First-principles data

[r2SCAN+SOC] PtAuAgZn (space group P4mm), (110) surface, 6.1 Å film: electronic DOS in a window of about ±0.2 eV centered on the Fermi energy = 0.388 states/eV per atom